DFT results

## SnCu3Pd12 (P4/mmm)
r2SCAN results
distance between the nearest palladium and copper atoms: 2.70 Å
d_NN(Pd–Pd): 2.70 Å
distance between the nearest palladium and tin atoms: 2.76 Å